Computed values

Task: estimate the rev-vdW-DF2 result for the surface reaction Ta(CH3)3Cl2(a) → Ta(CH3)3Cl(a) + Cl(a) on the N termination of ε-TaN(10-11) (remark: it probably has a faster way to split).
Answer: Ta-Cl distance in the transition state (breaking bond) 2.92 Å, magnitude of the transition state's imaginary frequency (rigid slab) 63 cm-1, net Bader charge on the adsorbate in the transition state -0.73 e and zero-point correction to the forward barrier -0.02 eV